DFT results

We ran rev-vdW-DF2 on the reaction Rh(acac)(cod)* → Rh(cyclo[CH2CH2CHCHCH2CHCHCH])(acac)* + H* on Rh(211) precovered with 11.2 H per nm² (1.78 nm² cell, acac: acetylacetonate, cod: 1,5-cyclooctadiene) (remark: this method missed its lab check on clean surfaces' barriers; any barrier to entering the layer is left out) and found that its apparent activation barrier, referenced to the gas-phase reactant is -1.23 eV.

When the reaction MoO2(acac)2* → MoO2(acac)* + acac* on Mo(321) precovered with 5.4 CH3 per nm² (1.67 nm² cell, acac: acetylacetonate) is calculated with r2SCAN+rVV10//rev-vdW-DF2 (remark: the same calculation in rev-vdW-DF2 missed its lab check on clean surfaces' barriers; the barrier may be far too high, as the path may not begin at the reactant's lowest pose; the layer rearranges into a higher form than its reference, and a lower one may exist; the search may have missed a lower arrangement of the layer; DFT didn't follow the whole path), the apparent activation barrier, referenced to the gas-phase reactant is -4.05 eV.